When a film, in (110) orientation, of Hf2NbGa (slab thickness of about 7 Å) is calculated with GGA-PBEsol, the density of states within about 0.2 eV of the Fermi energy is 1.051 states/eV per atom.
We ran DFT-LDA on the (100) surface plane of V5Ir (Cmmm, orthorhombic) (8.5 Å thick film) and found that its density of states within about 0.2 eV of the Fermi energy is 0.992 states/eV per atom.
We ran WC on the (110) surface plane of MgSc2Hf (P4/mmm, tetragonal) (6.8 Å thick film) and found that its density of states within about 0.2 eV of the Fermi energy is 1.488 states/eV per atom.
We ran GGA-PBEsol on the (11-20) surface plane of Ti2FeCoSb2 (R3m, rhombohedral) (8.2 Å thick film) and found that its density of states within about 0.2 eV of the Fermi energy is 0.709 states/eV per atom, its spin polarisation in the vicinity of the Fermi level is -26.24 % and its maximum site-projected spin moment is 1.587 Bohr magnetons.
When a 2D slab of ordered WS0.5Te1.5 (Pm, monoclinic) (N = 2 layers) is calculated with r2SCAN+D3(BJ), the density of states within about 0.2 eV of the Fermi energy is 0.151 states/eV per atom.
We ran GGA-PBEsol on the (110) surface plane of Hf2Ru (P4/mmm, tetragonal) (6.8 Å thick film) and found that its density of states within about 0.2 eV of the Fermi energy is 0.812 states/eV per atom.
When the (11-20) surface plane of Sn3P4 (R-3m, rhombohedral) (8.2 Å thick film) is calculated with AM05 (remark: doubtful), the density of states within about 0.2 eV of the Fermi energy is 0.233 states/eV per atom.
We ran DFT-LDA on a film, in (110) orientation, of ScPtAgZn (thickness ~9 Å, Au replacing the outermost Ag atoms) (remark: doubtful) and found that its density of states within about 0.2 eV of the Fermi energy is 0.481 states/eV per atom.
We ran HSE12s on BaCaZn (P4/nmm, tetragonal) and found that its density of states within about 0.2 eV of the Fermi energy is 0.857 states/eV per atom.
We ran r²SCAN on the (111) surface plane of Ni6Zn2C (Fm-3m, cubic) (16.6 Å thick film) and found that its density of states within about 0.2 eV of the Fermi energy is 0.428 states/eV per atom.
We ran HSE on the (11-20) surface of BaSrPdGa (R3m) (4.4 Å film) and found that its density of states within about 0.2 eV of the Fermi energy is 0.562 states/eV per atom.
When the (100) surface of CaIr2In7 (I4/mmm) (6.8 Å film) is calculated with HSE (remark: doubtful), the density of states within about 0.2 eV of the Fermi energy is 0.515 states/eV per atom.
When the (110) surface of Ba3Pd2Ge4 (C2/m) (15.9 Å film) is calculated with GGA-PBEsol, the density of states within about 0.2 eV of the Fermi energy is 0.605 states/eV per atom.
When the (001) surface plane of MnNi2 (I41/amd, tetragonal) (21.5 Å thick film) is calculated with r²SCAN, the density of states within about 0.2 eV of the Fermi energy is 0.598 states/eV per atom, the spin polarisation in the vicinity of the Fermi level is -40.90 % and the maximum site-projected spin moment is 3.960 Bohr magnetons.
We ran r²SCAN on the (100) surface plane of BaMg2Ge2 (I4/mmm, tetragonal) (9.2 Å thick film) (remark: doubtful) and found that its density of states within about 0.2 eV of the Fermi energy is 0.260 states/eV per atom.
When TiTa2 (I4/mmm, tetragonal) is calculated with GGA-PBEsol, the density of states within about 0.2 eV of the Fermi energy is 1.827 states/eV per atom and the average vF is 3.385 10⁵ m/s.
When the (10-10) surface plane of LaPd2Ga (P63/mmc, hexagonal) (11.4 Å thick film) is calculated with OFR2, the density of states within about 0.2 eV of the Fermi energy is 0.586 states/eV per atom.
When the (110) surface of TiPd2In (Fm-3m) (9.0 Å film) is calculated with HSE, the density of states within about 0.2 eV of the Fermi energy is 0.547 states/eV per atom.
When the (100) surface plane of BaMg2AuSi (I4mm, tetragonal) (9.1 Å thick film) is calculated with r²SCAN, the density of states within about 0.2 eV of the Fermi energy is 0.459 states/eV per atom.
We ran DFT-LDA on the (110) surface plane of LaZrTe3 (C2/m, monoclinic) (7.8 Å thick film) and found that its density of states within about 0.2 eV of the Fermi energy is 0.583 states/eV per atom.
We ran r2SCAN+rVV10 on the (010) surface plane of Sc2CoAs (Amm2, orthorhombic) (10.7 Å thick film) and found that its density of states within about 0.2 eV of the Fermi energy is 0.479 states/eV per atom, its spin polarisation in the vicinity of the Fermi level is -39.39 % and its maximum site-projected spin moment is 1.834 Bohr magnetons.
When the (11-20) surface of BaZnSn (P63/mmc) (7.0 Å film) is calculated with GGA-PBEsol, the density of states within about 0.2 eV of the Fermi energy is 0.663 states/eV per atom.
We ran LDA (VWN) on a film, in (10-10) orientation, of MgPd3Cu2 (around 7 Å thick, {211} surface in the parent cubic setting) and found that its density of states within about 0.2 eV of the Fermi energy is 0.310 states/eV per atom.
We ran r²SCAN on FePt4 (R-3m, rhombohedral) and found that its density of states within about 0.2 eV of the Fermi energy is 0.932 states/eV per atom, its spin polarisation in the vicinity of the Fermi level is -7.33 % and its maximum site-projected spin moment is 3.290 Bohr magnetons.
When LaRhGa (P-62m) is calculated with r²SCAN, the density of states within about 0.2 eV of the Fermi energy is 0.802 states/eV per atom.
When the (001) surface plane of ScTi3 (Pmmn, orthorhombic) (15.7 Å thick film) is calculated with r²SCAN, the density of states within about 0.2 eV of the Fermi energy is 1.225 states/eV per atom.
We ran vdW-DF2 on Zr2Co2Cu (P4/mbm) and found that its density of states within about 0.2 eV of the Fermi energy is 0.993 states/eV per atom.
We ran HSE on HfZr3Au2 (P4mm) and found that its density of states within about 0.2 eV of the Fermi energy is 0.317 states/eV per atom.
We ran r²SCAN on the (10-11) surface plane of Ta2W (P-3m1, trigonal) (9.2 Å thick film) and found that its density of states within about 0.2 eV of the Fermi energy is 0.952 states/eV per atom.
We ran r2SCAN+rVV10 on Zr3B4 (Immm) and found that its density of states within about 0.2 eV of the Fermi energy is 0.434 states/eV per atom.
We ran OFR2 on the (110) surface of NiCuAl2 (Fm-3m) (10.3 Å film) (remark: doubtful) and found that its density of states within about 0.2 eV of the Fermi energy is 0.343 states/eV per atom.
We ran GGA-PBEsol on the (001) surface plane of SrCaAg3 (Cmcm, orthorhombic) (9.3 Å thick film) and found that its density of states within about 0.2 eV of the Fermi energy is 0.506 states/eV per atom.